Calculations on an unsupported 8-cation-layer (101) slab cleaved from ferroelectric o-ZrO₂ (Pca21) (polarization along c, 1 NH₂⁻ adsorbed on the positive surface and 1 H⁺ on the negative surface per 37 Å² cell) with PBEsol on r²SCAN+rVV10 geometries (remark: not checked against measurements) yield a surface energy σ (mean of both faces, relative to the crystal and free NH3 at 0 K) of 1.28 J/m², a formation energy relative to monoclinic P21/c bulk and gas-phase NH₃ at 0 K of 424.1 meV per cation, a parent bulk phase energy with the monoclinic (P21/c) bulk set to zero of 52.3 meV per cation and an energy of reaction of the pristine film with NH₃, per charge pair formed on its faces (negative if exothermic) of -2.307 eV.